Computed values

formula & method & remark & result \\
\hline
I4/mmm HfH2(101) on Cmcm Ca3VN3(010) & r²SCAN+rVV10 & this method failed a lab check: work of separation & work of separation 1.17 J/m² \\
YSb (100)/CuAl$_{2}$ (101) junction, coincidence cell 3 & r²SCAN+rVV10 & - & work of separation 1.23 J/m²; shortest distance across 2.62 Å; contact potential -0.594 eV \\
Pd (100)/La$_{2}$O$_{2}$S (01$\bar{1}$1) junction & r²SCAN+rVV10 & this method failed a lab check: work of separation & work of separation 1.52 J/m² \\
Ag$_{2}$MoO$_{4}$ (110)/Y$_{2}$GeO$_{5}$ (20$\bar{1}$) junction & r²SCAN+rVV10 & - & work of separation 1.09 J/m²; shortest distance across 2.10 Å; interface dipole 0.509 eV \\
HoHg (110)/Cu (110) junction, coincidence cell 2 & r²SCAN+rVV10 & - & work of separation 3.11 J/m²; shortest distance across 2.69 Å; contact potential -0.742 eV \\
AsS$_{2}$ (100)/rhombohedral Al$_{2}$O$_{3}$ (0001) junction & r²SCAN+rVV10 & - & work of separation 0.672 J/m²; shortest distance across 1.93 Å; interface dipole -0.0391 eV \\
tetragonal HfO$_{2}$ (100)/YN (100) junction, coincidence cell 2 & r²SCAN+rVV10 & - & work of separation 2.28 J/m²; shortest distance across 2.28 Å; interface dipole 0.897 eV \\
TiS$_{3}$ (10$\bar{1}$)/NaF (100) junction & r²SCAN+rVV10 & - & work of separation 0.282 J/m²; shortest distance across 2.80 Å; interface dipole 0.456 eV \\